oxygen vacancy near the a-HfO2/a-InGaZn4O7 interface, 1.8 Å into the amorphous InGaZn4O7 from interface 1, total charge 0, reaction: the O vacancy + H2 → 2 H on its cations / r2SCAN meta-GGA (remark: one path at one site in one model; more than one step, with one saddle converged; not checked against measurements) / energy of the transition state relative to the neutral site alone and H2 in the gas 1.41 eV